Calculated properties

InPd3 (#69) by DFT (PBEsol) → θD from the mean sound velocity 291.3 K
NbV4Pt5 (P4/mmm), Fe substituting for Pt (site 3 of 3), 10% Fe by mBEEF → DOS within ~0.4 eV of EF 0.785 states/eV per atom
Ir12Fe2CrTa (#25) by r2SCAN meta-GGA (remark: not the ground state) → volume 14.2 Å3/atom
NaCsPH(11-20) surface (#156), 20.3 Å thick layer by HISS → EA 1.61 eV
Ir4Cu3CaO12 (#204), substitutional silver on the copper site, 1 in every 6 substituted by HSE06 hybrid DFT → substitutional energy 1.62 eV
ZnGeO3 (Pnma) by rigid-ion Morse (force field) → Hill-averaged shear modulus GH 121.9 GPa, Hill Young's modulus EH 307.2 GPa, Poisson's ratio (Hill) 0.261, polycrystalline longitudinal sound velocity 7.518 km s⁻¹, isotropic aggregate VS 4.278 km s⁻¹, θD from the mean sound velocity 673.8 K
PbHgEu(10-10) surface (#186), 4.3 Å thick layer by HSE06 hybrid DFT (remark: doubtful: it includes the strain energy of another functional's geometry) → E_surf 0.71 J/m²
In2Ag3Au4(001) surface (#12), 8.4 Å thick layer by r2SCAN meta-GGA → E_surf 0.98 J/m²